Simulation summary

The (001) face of AlHf<sub>3</sub>C in Cmcm was studied in r2SCAN, where its surface formation energy equals 2.14 J/m2. Within r2SCAN+rVV10, R-3c IrF<sub>3</sub>(01-12) covered by Cmc2<sub>1</sub> Ge<sub>2</sub>ON<sub>2</sub>(110) is found to have an ideal work of separation of 2.05 J/m2, a shortest interfacial contact distance of 1.86 angstrom and a dipole potential step across the interface of -2.57 eV. Within r2SCAN+rVV10 with HSE06 band edges, P-3m1 Sm<sub>2</sub>O<sub>2</sub>Se(01-11)/Fd-3m Ge(100) (remark: 4f levels left out) is found to have a valence band lineup (Sm<sub>2</sub>O<sub>2</sub>Se measured from Ge) of -1.68 eV and a conduction band lineup (Sm<sub>2</sub>O<sub>2</sub>Se measured from Ge) of 0.625 eV. P-4m2 Si<sub>3</sub>Ge(110) [diamond structure (100)]/Fm-3m AgCl(100) was studied in r2SCAN+rVV10 with HSE06 band edges, where its valence band lineup (Si<sub>3</sub>Ge measured from AgCl) equals 1.13 eV and its conduction band lineup (Si<sub>3</sub>Ge measured from AgCl) equals -0.404 eV.